* gaseous MoCl4(PMe3)2, name: tetrachlorobis(trimethylphosphine)molybdenum: ωB97X-D3(BJ) ∠(Cl–Mo–P)_max 93 deg, angle P-Mo-P 175 deg
* amorphous Si$_3$N$_4$ surface with 4.3 NH$_2$ nm⁻² and 4.3 NH nm⁻², RuO4 adsorbed on a full inhibitor layer of methanesulfonic acid (bound by MeSO3H + NH2* → CH3SO3* + NH3; 3.4 per nm²), supercell area 1.16 nm², p$_{gas}$ = 10 Pa: transition-state theory on r2SCAN+rVV10 (remark: not checked against measurements; one patch of a glass that a learned potential made; the slab has a lower form; with estimated vibrations) lg θ$_{eq}$ for molecular adsorption at 250 °C, with no reactions considered -6.1
* initially clean anatase TiO$_2$(101) after substitution of 1.7 O atoms per nm², each by 2 F, reaction O(surface) + F2(g) → 2 F(surface) + 1/2 O2(g), simulation cell with a 1.16 nm² cross-section parallel to the surface: r2SCAN+rVV10 (remark: not checked against measurements) mean ΔE$_{rxn}$ from zero up to this coverage -4.70 eV
* gaseous LiCp, name: (cyclopentadienyl)lithium: r2SCAN-D4//ωB97X-D3(BJ) (remark: not checked against measurements) first vertical ionization energy 7.94 eV, first adiabatic ionization energy 7.49 eV